First-principles data

1. tetragonal GeSi5N8 (space group No. 82), neutral germanium on the silicon site (Ge_Si) (site 2 of 2), 28 atoms per supercell: HSE06 calculated widest gap near the Fermi level 5.308 eV, calculated gap between filled and empty levels 5.308 eV